Calculated properties

DFT-r2SCAN predicts that ScPd4Au (Cmmm) has an orbital-resolved DOS at E$_{F}$ for Sc 3d (eV⁻¹ per Sc atom) of 0.23, an orbital-resolved DOS at E$_{F}$ for Pd 4d (eV⁻¹ per Pd atom) of 0.20 and an orbital-resolved DOS at E$_{F}$ for Au 5d (eV⁻¹ per Au atom) of 0.062. DFT-r2SCAN gives TiIr$_{5}$Al$_{4}$ (P4/mmm) an orbital-resolved DOS at E$_{F}$ for Ti 3d (eV⁻¹ per Ti atom) of 0.87, an orbital-resolved DOS at E$_{F}$ for Ir 5d (eV⁻¹ per Ir atom) of 0.17 and an orbital-resolved DOS at E$_{F}$ for Al 3p (eV⁻¹ per Al atom) of 0.056.